{"formula": "Zn2IrMg", "sg": "I-4m2", "xc": "PET-MAD-S 1.6 (machine-learned potential)", "lowest zone-center optical phonon frequency (negative if imaginary) [cm⁻¹]": 122.4}
{"formula": "Y2PtAg", "sg": "P4/mmm", "xc": "PET-OMAD-S (machine-learned potential)", "lowest zone-center optical phonon frequency (negative if imaginary) [cm⁻¹]": 78.86}
{"formula": "ZnNi2Sc2", "sg": "Immm", "xc": "SevenNet-l3i5 (machine-learned potential)", "lowest zone-center optical phonon frequency (negative if imaginary) [cm⁻¹]": 63.43}
{"formula": "Ga3RhIr2Zr3", "sg": "P-62m", "xc": "PET-OMat-S (machine-learned potential)", "lowest zone-center optical phonon frequency (negative if imaginary) [cm⁻¹]": 104.1}
{"formula": "CuCa2Ge2", "sg": "C2/m", "xc": "r2SCAN", "lowest zone-center optical phonon frequency (negative if imaginary) [cm⁻¹]": 66.61}
{"formula": "Ag2GaBO4", "sg": "I-4", "xc": "MACE-MPA-0 (machine-learned potential)", "lowest zone-center optical phonon frequency (negative if imaginary) [cm⁻¹]": 62.00}
{"formula": "AgCoZr4", "sg": "P4/mmm", "xc": "EAM (force field)", "lowest zone-center optical phonon frequency (negative if imaginary) [cm⁻¹]": 77.43}
{"formula": "NbTiZr2N4", "sg": "P4mm", "xc": "MACE-MPA-0 (machine-learned potential)", "lowest zone-center optical phonon frequency (negative if imaginary) [cm⁻¹]": 87.09}
{"formula": "Rh2AsSb", "sg": "P21/c", "xc": "PBEsol", "lowest zone-center optical phonon frequency (negative if imaginary) [cm⁻¹]": 68.41}
{"formula": "CoY3Te", "sg": "P21/m", "xc": "PBEsol", "lowest zone-center optical phonon frequency (negative if imaginary) [cm⁻¹]": 64.83}
{"formula": "PdCsBr3", "sg": "C2/m", "xc": "PET-OMat-S (machine-learned potential)", "lowest zone-center optical phonon frequency (negative if imaginary) [cm⁻¹]": 17.69}
{"formula": "Y5PtS4", "sg": "I4/mmm", "xc": "PBEsol", "lowest zone-center optical phonon frequency (negative if imaginary) [cm⁻¹]": 48.29}
{"formula": "CaBiO2I", "sg": "Cmcm", "xc": "SevenNet-l3i5 (machine-learned potential)", "lowest zone-center optical phonon frequency (negative if imaginary) [cm⁻¹]": 40.84}
{"formula": "Ca2Pd3Sb2", "sg": "C2/m", "xc": "PBEsol", "lowest zone-center optical phonon frequency (negative if imaginary) [cm⁻¹]": 63.54}
{"formula": "ScIrCoIn", "sg": "F-43m", "xc": "PET-OMat-S (machine-learned potential)", "lowest zone-center optical phonon frequency (negative if imaginary) [cm⁻¹]": 145.3}
{"formula": "BiGaZn", "sg": "F-43m", "xc": "SevenNet-0 (machine-learned potential)", "lowest zone-center optical phonon frequency (negative if imaginary) [cm⁻¹]": 56.07}
{"formula": "Co3ZrHf2", "sg": "P4/mmm", "xc": "r2SCAN", "remark": "doubtful", "lowest zone-center optical phonon frequency (negative if imaginary) [cm⁻¹]": 74.28}
{"formula": "FeCoNi3", "sg": "R3m", "xc": "r2SCAN", "lowest zone-center optical phonon frequency (negative if imaginary) [cm⁻¹]": 79.27}
{"formula": "CuAgBa2", "sg": "R3m", "xc": "PET-OMat-S (machine-learned potential)", "lowest zone-center optical phonon frequency (negative if imaginary) [cm⁻¹]": 50.57}
{"formula": "B5PAs3Sb", "sg": "R3m", "xc": "PET-OMat-S (machine-learned potential)", "lowest zone-center optical phonon frequency (negative if imaginary) [cm⁻¹]": 82.46}
{"formula": "Ga6VTi5", "sg": "Immm", "xc": "PBEsol", "lowest zone-center optical phonon frequency (negative if imaginary) [cm⁻¹]": 67.48}
{"formula": "WScN3", "sg": "P21/m", "xc": "MACE-MPA-0 (machine-learned potential)", "lowest zone-center optical phonon frequency (negative if imaginary) [cm⁻¹]": 67.04}
{"formula": "Sn3Ge4", "sg": "C2/m", "xc": "PBEsol", "lowest zone-center optical phonon frequency (negative if imaginary) [cm⁻¹]": 43.86}
{"formula": "AlLa3Mg", "sg": "Cmcm", "xc": "PBEsol", "lowest zone-center optical phonon frequency (negative if imaginary) [cm⁻¹]": 36.49}